Simulation summary

We ran HSE06-D3(BJ)//r2SCAN+rVV10 on the etch step (*O)2SiF(OH) + HF(g) + H2O(g) → (*O)SiF2(OH) + *OH + H2O(g) (HF breaking the Si-O back bond, with H2O as the proton's relay) on a-SiO2 surface, OH coverage 4.1 nm⁻² (site with one Si atom initially bonded to one F (1.59 Å) and three O (1.59, 1.61, 1.63 Å), 1.45 nm² surface cell) (remark: r2SCAN+rVV10 missed its lab check on barriers; a better way to the gas may need less; one patch of a glass that a learned potential made; one site of one small amorphous model; the reference surface relaxed to a lower form; the surface is metastable, as it has a lower form) and found that its max_(i<j) (E_j − E_i) along the reaction path, including desorption is 0.89 eV.